compound, symmetry, theory, remark, energy relative to the P63/mmc structure [meV/atom]
cubic NbS₂, "Pa-3, no. 205", MACE-MPA-0 (machine-learned potential), doubtful: it includes the strain energy of another functional's geometry, 398.2